Calculated properties

the transition state of the gas-phase ligand exchange Pt(CH3)2F4 + Al(CH3)3 → Pt(CH3)3F3 + Al(CH3)2F, singlet path / ωB97X-D3(BJ) / Pt-F distance (breaking bond) 2.10 Å / Pt-F Mayer bond order (breaking bond) 0.30 / Al-C distance (breaking bond) 2.05 Å / Al-C Mayer bond order (breaking bond) 0.72 / Pt-C distance (forming bond) 3.05 Å / Pt-C Mayer bond order (forming bond) 0.31
post-reaction complex of the gas-phase protolysis Pt(OH)F5 + H2O → Pt(OH)2F4 + HF, S = 1 / ωB97X-D3(BJ) / Pt-F distance (bond that the reaction breaks) 3.33 Å / Pt-F Mayer bond order (bond that the reaction breaks) 0.03 / H-O distance (bond that the reaction breaks) 2.57 Å / H-O Mayer bond order (bond that the reaction breaks) 0.00 / Pt-O distance (bond that the reaction forms) 1.99 Å / Pt-O Mayer bond order (bond that the reaction forms) 0.68
gas-phase reaction of PtF6 with (CH3)2NNH2 to form Pt(CH3N(CH3)NH)F5 by proton transfer and HF elimination / ωB97X-D3(BJ) / Pt-F distance (reacting bond in the first reactant) 1.82 Å / Pt-F Mayer bond order (reacting bond in the first reactant) 0.93 / Hirshfeld charge on the Pt in the first reactant 1.05 e / H-N distance (reacting bond in the second reactant) 1.01 Å / H-N Mayer bond order (reacting bond in the second reactant) 0.99
post-reaction complex of the gas-phase protolysis PtF6 + N2H4 → Pt(NH2NH)F5 + HF, S = 1 / ωB97X-D3(BJ) / Pt-F distance (bond that the reaction breaks) 3.63 Å / Pt-F Mayer bond order (bond that the reaction breaks) 0.00 / H-N distance (bond that the reaction breaks) 2.74 Å / H-N Mayer bond order (bond that the reaction breaks) 0.00 / Pt-N distance (bond that the reaction forms) 2.01 Å / Pt-N Mayer bond order (bond that the reaction forms) 0.71